Simulation summary

(011) surface of antipolar orthorhombic (Pbca) Hf0.5Zr0.5O2, long axis a, bare, lowest termination found by r²SCAN+rVV10 (remark: not checked against measurements) -> surface energy 2.06 J/m²